Calculated properties

When a vacuum-separated Hf$_{0.5}$Zr$_{0.5}$O$_2$ (100) slab containing 6 cation planes and constructed from the antipolar orthorhombic structure (space group Pbca) (indices based on a 10.0 × 5.2 × 5.1 Å unit cell, layered Hf/Zr ordering, 2 adsorbed H$_2$O per face, 27 Å² surface cell) is calculated with HSE06 on r2SCAN+rVV10 geometries (remark: not checked against measurements; sensitive to the arrangement of H; the k-mesh can miss a band edge), the electron affinity E$_{vac}$ − E$_C$ (bulk E$_C$, avg. of both faces) is 2.52 eV.